{"formula": "Rb(HNO3)3(NO3)", "sg": "R3", "xc": "r2SCAN+rVV10", "compression modulus [GPa]": 9}
{"formula": "monoclinic C3N7SrYZr8", "sg": "P2/m", "xc": "DFT (PBEsol)", "compression modulus [GPa]": 226}
{"formula": "Sc3HfC2", "sg": "P-3m1", "xc": "r2SCAN meta-GGA", "compression modulus [GPa]": 93}
{"formula": "Ti2IrO6", "sg": "P42/mnm", "xc": "DFT (PBEsol)", "compression modulus [GPa]": 240}